{"compound": "Ni2Al3", "space_group": "P-3m1, no. 164", "system": "interstitial O diffusion, easiest diffusion direction, lying in (001)", "method": "r2SCAN+rVV10 + harmonic transition-state theory on rescaled r2SCAN geometries and vibrations", "remark": "not checked against measurements; a lower path may have been missed; reaching this path from the most stable site may cost more", "log10 of the diffusion coefficient in m²/s at 100 °C": -19.9, "log10 of the diffusion coefficient in m²/s at 400 °C": -14.4, "log10 of the diffusion coefficient in m²/s at 800 °C": -11.8, "effective activation energy of diffusivity, −k_B d(ln D)/d(1/T), at 400 °C [eV]": 0.92, "log₁₀ of the diffusivity prefactor in m²/s at 400 °C": -7.5}
{"compound": "TiSi2", "space_group": "Fddd, no. 70", "system": "interstitial He diffusion, shortest axis a, longest axis c, along the direction of highest diffusivity, [001]", "method": "r2SCAN + harmonic transition-state theory", "remark": "not checked against measurements; most of the impurity would be trapped at vacancies, so a measured diffusivity would be lower", "log10 of the diffusion coefficient in m²/s at 100 °C": -9.7, "log10 of the diffusion coefficient in m²/s at 400 °C": -8.2, "log10 of the diffusion coefficient in m²/s at 800 °C": -7.5, "effective activation energy of diffusivity, −k_B d(ln D)/d(1/T), at 400 °C [eV]": 0.25, "log₁₀ of the diffusivity prefactor in m²/s at 400 °C": -6.3}
{"compound": "TiAl3", "space_group": "I4/mmm, no. 139", "system": "interstitial N diffusion, slowest axis ∥ [001]", "method": "PBEsol + harmonic transition-state theory on rescaled r2SCAN geometries and vibrations", "remark": "not checked against measurements", "log10 of the diffusion coefficient in m²/s at 100 °C": -29.6, "log10 of the diffusion coefficient in m²/s at 400 °C": -18.6, "log10 of the diffusion coefficient in m²/s at 800 °C": -13.5, "effective activation energy of diffusivity, −k_B d(ln D)/d(1/T), at 400 °C [eV]": 1.83, "log₁₀ of the diffusivity prefactor in m²/s at 400 °C": -4.9}
{"compound": "CuAl2", "space_group": "I4/mcm, no. 140", "system": "interstitial Br diffusion, along the slowest direction, in the (001) plane", "method": "r2SCAN+rVV10 + harmonic transition-state theory on rescaled r2SCAN geometries and vibrations", "remark": "not checked against measurements; the small cell strains the interstitial, raising its energy; the small cell strains the saddle, raising its energy; the whole cell distorts at a saddle, so it may depend much on the cell's size; one saddle of the network is mostly a move of host atoms, with an assumed prefactor; one hop wasn't confirmed by a DFT saddle, so a barrier may be higher; most of the impurity would be trapped at vacancies, so a measured diffusivity would be lower", "log10 of the diffusion coefficient in m²/s at 100 °C": -33.4, "log10 of the diffusion coefficient in m²/s at 400 °C": -21.0, "log10 of the diffusion coefficient in m²/s at 800 °C": -15.3, "effective activation energy of diffusivity, −k_B d(ln D)/d(1/T), at 400 °C [eV]": 2.05, "log₁₀ of the diffusivity prefactor in m²/s at 400 °C": -5.7}
{"compound": "TiSi", "space_group": "Pnma, no. 62", "system": "interstitial B diffusion, fastest direction: [010]", "method": "r2SCAN+rVV10 + harmonic transition-state theory on rescaled r2SCAN geometries and vibrations", "remark": "not checked against measurements; most of the impurity would be trapped at vacancies, so a measured diffusivity would be lower", "log10 of the diffusion coefficient in m²/s at 100 °C": -30.2, "log10 of the diffusion coefficient in m²/s at 400 °C": -19.6, "log10 of the diffusion coefficient in m²/s at 800 °C": -14.7, "effective activation energy of diffusivity, −k_B d(ln D)/d(1/T), at 400 °C [eV]": 1.76, "log₁₀ of the diffusivity prefactor in m²/s at 400 °C": -6.4}
{"compound": "Ti", "space_group": "P63/mmc", "system": "O migration by the interstitial mechanism, in the fastest direction, nearly isotropic", "method": "r2SCAN + harmonic transition-state theory", "remark": "this method missed its lab check on diffusivities", "log10 of the diffusion coefficient in m²/s at 100 °C": -36.4, "log10 of the diffusion coefficient in m²/s at 400 °C": -22.9, "log10 of the diffusion coefficient in m²/s at 800 °C": -16.6, "effective activation energy of diffusivity, −k_B d(ln D)/d(1/T), at 400 °C [eV]": 2.25, "log₁₀ of the diffusivity prefactor in m²/s at 400 °C": -6.1}
{"compound": "Ir", "space_group": "Fm-3m, no. 225", "system": "interstitial O diffusion", "method": "r2SCAN + harmonic transition-state theory", "remark": "this method missed its lab check on diffusivities; most of the impurity would be trapped at vacancies, so a measured diffusivity would be lower", "log10 of the diffusion coefficient in m²/s at 100 °C": -40.2, "log10 of the diffusion coefficient in m²/s at 400 °C": -25.0, "log10 of the diffusion coefficient in m²/s at 800 °C": -18.0, "effective activation energy of diffusivity, −k_B d(ln D)/d(1/T), at 400 °C [eV]": 2.53, "log₁₀ of the diffusivity prefactor in m²/s at 400 °C": -6.1}
{"compound": "Ni3Al", "space_group": "Pm-3m, no. 221", "system": "interstitial H diffusion, tunneling neglected", "method": "RPBE + harmonic transition-state theory on rescaled r2SCAN geometries and vibrations", "remark": "not checked against measurements; run without spin, though r2SCAN would give the crystal moments", "log10 of the diffusion coefficient in m²/s at 100 °C": -20.2, "log10 of the diffusion coefficient in m²/s at 400 °C": -13.5, "log10 of the diffusion coefficient in m²/s at 800 °C": -10.5, "effective activation energy of diffusivity, −k_B d(ln D)/d(1/T), at 400 °C [eV]": 1.11, "log₁₀ of the diffusivity prefactor in m²/s at 400 °C": -5.2}
{"compound": "NiAl", "space_group": "Pm-3m, no. 221", "system": "interstitial S diffusion", "method": "r2SCAN+rVV10 + harmonic transition-state theory on rescaled r2SCAN geometries and vibrations", "remark": "not checked against measurements; the small cell strains the saddle, raising its energy; most of the impurity would be trapped at vacancies, so a measured diffusivity would be lower", "log10 of the diffusion coefficient in m²/s at 100 °C": -12.9, "log10 of the diffusion coefficient in m²/s at 400 °C": -10.4, "log10 of the diffusion coefficient in m²/s at 800 °C": -9.3, "effective activation energy of diffusivity, −k_B d(ln D)/d(1/T), at 400 °C [eV]": 0.41, "log₁₀ of the diffusivity prefactor in m²/s at 400 °C": -7.3}
{"compound": "PtAl2", "space_group": "Fm-3m, no. 225", "system": "interstitial N diffusion", "method": "PBEsol + harmonic transition-state theory on rescaled r2SCAN geometries and vibrations", "remark": "not checked against measurements; a lower, broken-up form of the interstitial isn't counted", "log10 of the diffusion coefficient in m²/s at 100 °C": -12.7, "log10 of the diffusion coefficient in m²/s at 400 °C": -9.9, "log10 of the diffusion coefficient in m²/s at 800 °C": -8.6, "effective activation energy of diffusivity, −k_B d(ln D)/d(1/T), at 400 °C [eV]": 0.47, "log₁₀ of the diffusivity prefactor in m²/s at 400 °C": -6.4}
{"compound": "TaN", "space_group": "P-6m2, no. 187", "system": "interstitial F diffusion, along the slowest direction, in the (001) plane", "method": "r2SCAN+rVV10 + harmonic transition-state theory on rescaled r2SCAN geometries and vibrations", "remark": "not checked against measurements; a lower path may have been missed", "log10 of the diffusion coefficient in m²/s at 100 °C": -72.2, "log10 of the diffusion coefficient in m²/s at 400 °C": -42.7, "log10 of the diffusion coefficient in m²/s at 800 °C": -29.0, "effective activation energy of diffusivity, −k_B d(ln D)/d(1/T), at 400 °C [eV]": 4.91, "log₁₀ of the diffusivity prefactor in m²/s at 400 °C": -6.0}
{"compound": "Al3Sc", "space_group": "Pm-3m", "system": "N migration by the interstitial mechanism", "method": "PBEsol + harmonic transition-state theory on rescaled r2SCAN geometries and vibrations", "remark": "not checked against measurements", "log10 of the diffusion coefficient in m²/s at 100 °C": -21.4, "log10 of the diffusion coefficient in m²/s at 400 °C": -14.7, "log10 of the diffusion coefficient in m²/s at 800 °C": -11.6, "effective activation energy of diffusivity, −k_B d(ln D)/d(1/T), at 400 °C [eV]": 1.11, "log₁₀ of the diffusivity prefactor in m²/s at 400 °C": -6.4}
{"compound": "Rh", "space_group": "Fm-3m, no. 225", "system": "interstitial S diffusion", "method": "r2SCAN + harmonic transition-state theory", "remark": "not checked against measurements; the small cell strains the saddle, raising its energy; most of the impurity would be trapped at vacancies, so a measured diffusivity would be lower", "log10 of the diffusion coefficient in m²/s at 100 °C": -31.0, "log10 of the diffusion coefficient in m²/s at 400 °C": -19.9, "log10 of the diffusion coefficient in m²/s at 800 °C": -14.8, "effective activation energy of diffusivity, −k_B d(ln D)/d(1/T), at 400 °C [eV]": 1.84, "log₁₀ of the diffusivity prefactor in m²/s at 400 °C": -6.2}
{"compound": "Pd2Si", "space_group": "P-62m, no. 189", "system": "interstitial O diffusion, along the slowest direction, in the (001) plane", "method": "r2SCAN+rVV10 + harmonic transition-state theory on rescaled r2SCAN geometries and vibrations", "remark": "not checked against measurements; one saddle of the network is mostly a move of host atoms, with an assumed prefactor; reaching this path from the most stable site may cost more", "log10 of the diffusion coefficient in m²/s at 100 °C": -30.6, "log10 of the diffusion coefficient in m²/s at 400 °C": -20.3, "log10 of the diffusion coefficient in m²/s at 800 °C": -15.6, "effective activation energy of diffusivity, −k_B d(ln D)/d(1/T), at 400 °C [eV]": 1.70, "log₁₀ of the diffusivity prefactor in m²/s at 400 °C": -7.6}
{"compound": "RuAl", "space_group": "Pm-3m", "system": "N migration by the interstitial mechanism", "method": "RPBE + harmonic transition-state theory on rescaled r2SCAN geometries and vibrations", "remark": "not checked against measurements", "log10 of the diffusion coefficient in m²/s at 100 °C": -29.2, "log10 of the diffusion coefficient in m²/s at 400 °C": -19.0, "log10 of the diffusion coefficient in m²/s at 800 °C": -14.3, "effective activation energy of diffusivity, −k_B d(ln D)/d(1/T), at 400 °C [eV]": 1.70, "log₁₀ of the diffusivity prefactor in m²/s at 400 °C": -6.3}
{"compound": "WC", "space_group": "P-6m2", "system": "O migration by the interstitial mechanism, in the fastest direction, along [001]", "method": "RPBE + harmonic transition-state theory on rescaled r2SCAN geometries and vibrations", "remark": "not checked against measurements; a lower path may have been missed; most of the impurity would be trapped at vacancies, so a measured diffusivity would be lower", "log10 of the diffusion coefficient in m²/s at 100 °C": -42.4, "log10 of the diffusion coefficient in m²/s at 400 °C": -25.9, "log10 of the diffusion coefficient in m²/s at 800 °C": -18.3, "effective activation energy of diffusivity, −k_B d(ln D)/d(1/T), at 400 °C [eV]": 2.75, "log₁₀ of the diffusivity prefactor in m²/s at 400 °C": -5.3}
{"compound": "ZrN", "space_group": "Fm-3m", "system": "F migration by the interstitial mechanism", "method": "r2SCAN + harmonic transition-state theory", "remark": "not checked against measurements", "log10 of the diffusion coefficient in m²/s at 100 °C": -30.3, "log10 of the diffusion coefficient in m²/s at 400 °C": -19.5, "log10 of the diffusion coefficient in m²/s at 800 °C": -14.5, "effective activation energy of diffusivity, −k_B d(ln D)/d(1/T), at 400 °C [eV]": 1.78, "log₁₀ of the diffusivity prefactor in m²/s at 400 °C": -6.2}
{"compound": "Ru", "space_group": "P63/mmc", "system": "H migration by the interstitial mechanism, no tunneling, in the slowest direction, within the (001) plane", "method": "r2SCAN + harmonic transition-state theory", "remark": "this method missed its lab check on activation energies", "log10 of the diffusion coefficient in m²/s at 100 °C": -16.0, "log10 of the diffusion coefficient in m²/s at 400 °C": -11.5, "log10 of the diffusion coefficient in m²/s at 800 °C": -9.5, "effective activation energy of diffusivity, −k_B d(ln D)/d(1/T), at 400 °C [eV]": 0.74, "log₁₀ of the diffusivity prefactor in m²/s at 400 °C": -6.0}
{"compound": "TaC", "space_group": "Fm-3m, no. 225", "system": "interstitial B diffusion", "method": "PBEsol + harmonic transition-state theory on rescaled r2SCAN geometries and vibrations", "remark": "not checked against measurements; most of the impurity would be trapped at vacancies, so a measured diffusivity would be lower", "log10 of the diffusion coefficient in m²/s at 100 °C": -27.7, "log10 of the diffusion coefficient in m²/s at 400 °C": -18.4, "log10 of the diffusion coefficient in m²/s at 800 °C": -14.1, "effective activation energy of diffusivity, −k_B d(ln D)/d(1/T), at 400 °C [eV]": 1.54, "log₁₀ of the diffusivity prefactor in m²/s at 400 °C": -6.9}
{"compound": "IrSi", "space_group": "Pnma, no. 62", "system": "interstitial N diffusion, fastest direction: [010]", "method": "r2SCAN + harmonic transition-state theory", "remark": "not checked against measurements; reaching this path from the most stable site may cost more", "log10 of the diffusion coefficient in m²/s at 100 °C": -22.8, "log10 of the diffusion coefficient in m²/s at 400 °C": -15.4, "log10 of the diffusion coefficient in m²/s at 800 °C": -12.0, "effective activation energy of diffusivity, −k_B d(ln D)/d(1/T), at 400 °C [eV]": 1.23, "log₁₀ of the diffusivity prefactor in m²/s at 400 °C": -6.3}
{"compound": "W", "space_group": "Im-3m, no. 229", "system": "interstitial O diffusion", "method": "PBEsol + harmonic transition-state theory on rescaled r2SCAN geometries and vibrations", "remark": "the same calculation in r2SCAN missed its lab check on diffusivities", "log10 of the diffusion coefficient in m²/s at 100 °C": -8.9, "log10 of the diffusion coefficient in m²/s at 400 °C": -8.0, "log10 of the diffusion coefficient in m²/s at 800 °C": -7.6, "effective activation energy of diffusivity, −k_B d(ln D)/d(1/T), at 400 °C [eV]": 0.15, "log₁₀ of the diffusivity prefactor in m²/s at 400 °C": -6.9}
{"compound": "CoAl", "space_group": "Pm-3m", "system": "S migration by the interstitial mechanism", "method": "PBEsol + harmonic transition-state theory on rescaled r2SCAN geometries and vibrations", "remark": "not checked against measurements; run without spin, though r2SCAN would give the crystal moments; the small cell strains the interstitial, raising its energy; the small cell strains the saddle, raising its energy; most of the impurity would be trapped at vacancies, so a measured diffusivity would be lower", "log10 of the diffusion coefficient in m²/s at 100 °C": -14.9, "log10 of the diffusion coefficient in m²/s at 400 °C": -11.4, "log10 of the diffusion coefficient in m²/s at 800 °C": -9.7, "effective activation energy of diffusivity, −k_B d(ln D)/d(1/T), at 400 °C [eV]": 0.60, "log₁₀ of the diffusivity prefactor in m²/s at 400 °C": -6.9}
{"compound": "excess hydrogen atom in a-Mo2C", "system": "averaged over structural models, excluding tunneling", "method": "RPBE + harmonic transition-state theory on rescaled r2SCAN geometries and vibrations", "remark": "not checked against measurements; for H in metallic glasses such barriers are mostly above the measured ones; a learned potential made the glass; may be off by several orders of magnitude", "log₁₀ D (D in m²/s) at 25 °C": -19.4, "log₁₀ D (D in m²/s) at 100 °C": -16.8, "log₁₀ D (D in m²/s) at 400 °C": -12.2}
{"compound": "TiAl", "space_group": "P4/mmm, no. 123", "system": "interstitial F diffusion, fastest direction: [001]", "method": "PBEsol + harmonic transition-state theory on rescaled r2SCAN geometries and vibrations", "remark": "not checked against measurements; run without spin, though r2SCAN would give the crystal moments", "log10 of the diffusion coefficient in m²/s at 100 °C": -14.7, "log10 of the diffusion coefficient in m²/s at 400 °C": -10.8, "log10 of the diffusion coefficient in m²/s at 800 °C": -9.0, "effective activation energy of diffusivity, −k_B d(ln D)/d(1/T), at 400 °C [eV]": 0.64, "log₁₀ of the diffusivity prefactor in m²/s at 400 °C": -6.0}
{"compound": "NbN", "space_group": "P-6m2, no. 187", "system": "interstitial H diffusion, slowest axis, which lies in the (001) plane, without tunneling correction", "method": "RPBE + harmonic transition-state theory on rescaled r2SCAN geometries and vibrations", "remark": "not checked against measurements", "log10 of the diffusion coefficient in m²/s at 100 °C": -34.1, "log10 of the diffusion coefficient in m²/s at 400 °C": -21.4, "log10 of the diffusion coefficient in m²/s at 800 °C": -15.4, "effective activation energy of diffusivity, −k_B d(ln D)/d(1/T), at 400 °C [eV]": 2.12, "log₁₀ of the diffusivity prefactor in m²/s at 400 °C": -5.5}
{"compound": "TiN", "space_group": "Fm-3m, no. 225", "system": "interstitial He diffusion", "method": "PBEsol + harmonic transition-state theory on rescaled r2SCAN geometries and vibrations", "remark": "not checked against measurements; most of the impurity would be trapped at vacancies, so a measured diffusivity would be lower", "log10 of the diffusion coefficient in m²/s at 100 °C": -17.1, "log10 of the diffusion coefficient in m²/s at 400 °C": -12.2, "log10 of the diffusion coefficient in m²/s at 800 °C": -10.0, "effective activation energy of diffusivity, −k_B d(ln D)/d(1/T), at 400 °C [eV]": 0.81, "log₁₀ of the diffusivity prefactor in m²/s at 400 °C": -6.1}
{"compound": "Ti2N", "space_group": "P4_2/mnm, no. 136", "system": "interstitial F diffusion, fastest direction: [001]", "method": "PBEsol + harmonic transition-state theory on rescaled r2SCAN geometries and vibrations", "remark": "not checked against measurements", "log10 of the diffusion coefficient in m²/s at 100 °C": -9.2, "log10 of the diffusion coefficient in m²/s at 400 °C": -8.3, "log10 of the diffusion coefficient in m²/s at 800 °C": -7.9, "effective activation energy of diffusivity, −k_B d(ln D)/d(1/T), at 400 °C [eV]": 0.15, "log₁₀ of the diffusivity prefactor in m²/s at 400 °C": -7.2}
{"compound": "an extra F atom in amorphous Ru50Ta50", "system": "mean over cells, no tunneling", "method": "r2SCAN + harmonic transition-state theory", "remark": "not checked against measurements; a saddle's energy may be too low, if the glass itself settled; for H in metallic glasses such barriers are mostly above the measured ones; a learned potential made the glass; may be off by several orders of magnitude", "log₁₀ D (D in m²/s) at 25 °C": -36.6, "log₁₀ D (D in m²/s) at 100 °C": -30.5, "log₁₀ D (D in m²/s) at 400 °C": -19.9}
{"compound": "an extra H atom in amorphous Cu50Zr50", "system": "mean over cells, no tunneling", "method": "r2SCAN + harmonic transition-state theory", "remark": "this method missed its lab check on diffusion barriers; for H in metallic glasses such barriers are mostly above the measured ones; a learned potential made the glass; may be off by several orders of magnitude", "log₁₀ D (D in m²/s) at 25 °C": -16.4, "log₁₀ D (D in m²/s) at 100 °C": -14.4, "log₁₀ D (D in m²/s) at 400 °C": -10.8}
{"compound": "VN", "space_group": "P-6m2, no. 187", "system": "interstitial H diffusion, slowest axis, which lies in the (001) plane, without tunneling correction", "method": "RPBE + harmonic transition-state theory on rescaled r2SCAN geometries and vibrations", "remark": "not checked against measurements", "log10 of the diffusion coefficient in m²/s at 100 °C": -28.6, "log10 of the diffusion coefficient in m²/s at 400 °C": -18.3, "log10 of the diffusion coefficient in m²/s at 800 °C": -13.6, "effective activation energy of diffusivity, −k_B d(ln D)/d(1/T), at 400 °C [eV]": 1.72, "log₁₀ of the diffusivity prefactor in m²/s at 400 °C": -5.5}